{"compound": "monoclinic hafnium oxide", "system": "point defect S_O, charge +1, spin 1/2, on the O site with 3 Hf at a mean 2.08 Å, about C1 symmetry, nucleus: Hf with 6 O at 2.06 to 2.17 Å and 1 S at 2.44 Å, 2.44 Å from the atom with the most spin", "method": "DFT-HSE06", "remark": "this charge is never the stable one; the isotropic part lacks core polarization", "¹⁷⁷Hf A-tensor eigenvalue of smallest magnitude [MHz]": -12.9, "¹⁷⁷Hf principal hyperfine coupling constant (middle by magnitude) [MHz]": -13.4, "largest-magnitude principal value of the ¹⁷⁷Hf hyperfine tensor [MHz]": -15.3}